- VWNiIr intermetallic (Pmmm, orthorhombic): r2SCAN plasma energy ħω_p 5.60 eV, root mean square (RMS) electron velocity on the Fermi surface 5.41 ×10⁵ m/s, figure of merit ρ0λ 9.17 ×10⁻¹⁶ Ω m², minimum plasma energy ħω_p 5.45 eV, maximum plasma energy ħω_p 5.80 eV, product of bulk resistivity and mean free path (ρ0λ) along the optimal axis 8.46 ×10⁻¹⁶ Ω m²
- Th2NbB6C3 (P6/mmm, hexagonal): r2SCAN plasma energy ħω_p 3.20 eV, root mean square (RMS) electron velocity on the Fermi surface 4.15 ×10⁵ m/s, figure of merit ρ0λ 23.8 ×10⁻¹⁶ Ω m², minimum plasma energy ħω_p 2.91 eV, maximum plasma energy ħω_p 3.72 eV, product of bulk resistivity and mean free path (ρ0λ) along the optimal axis 19.1 ×10⁻¹⁶ Ω m²
- silver lead copper bromide Ag2PbCuBr6 (P1, triclinic): r2SCAN+U+rVV10 plasma energy ħω_p 0.91 eV, root mean square (RMS) electron velocity on the Fermi surface 1.67 ×10⁵ m/s, figure of merit ρ0λ 108 ×10⁻¹⁶ Ω m², minimum plasma energy ħω_p 0.47 eV, maximum plasma energy ħω_p 1.11 eV, product of bulk resistivity and mean free path (ρ0λ) along the optimal axis 74.3 ×10⁻¹⁶ Ω m²
- HoMoC2 (Pnma): r2SCAN plasma energy ħω_p 3.31 eV, root mean square (RMS) electron velocity on the Fermi surface 4.05 ×10⁵ m/s, figure of merit ρ0λ 20.1 ×10⁻¹⁶ Ω m², minimum plasma energy ħω_p 2.77 eV, maximum plasma energy ħω_p 3.89 eV, product of bulk resistivity and mean free path (ρ0λ) along the optimal axis 15.8 ×10⁻¹⁶ Ω m²